First-principles data

Q: What does SCAN give for Ca4Pt intermetallic [Pm-3m, #221]?
A: The DOS within ~0.2 eV of EF is 0.625 states/eV per atom.

Q: What does r²SCAN give for Li2Zn3 [P-3m1]?
A: The DOS within ~0.2 eV of EF is 0.365 states/eV per atom.

Task: estimate the r2SCAN+D3(BJ)-ATM result for Au2AgZn intermetallic [P4/mmm, #123].
Answer: DOS within ~0.2 eV of EF 0.251 states/eV per atom and mean Fermi velocity ⟨vF⟩ 12.10 10⁵ m/s

Q: What does r²SCAN give for HfTaMo2 intermetallic [Fm-3m, #225]?
A: The DOS within ~0.2 eV of EF is 1.156 states/eV per atom, the mean Fermi velocity ⟨vF⟩ is 5.409 10⁵ m/s, the Drude plasma energy ħω_p averaged over directions is 8.057 eV and the directionally averaged resistivity–mean free path product is 5.114 10⁻¹⁶ Ω m².